Computed values

Calculations on isolated Ti(ads) at step B (triangular microfacet) of Hf(0001) with transition-state theory on r²SCAN+rVV10 with PBEsol's prefactor (remark: this method missed its lab check on barriers; functionals disagree on its spin; the slab's magnetism may be an artefact) yield an edge-diffusion jump rate per path along the base of the step at 25 °C of 7.3e+10 s⁻¹.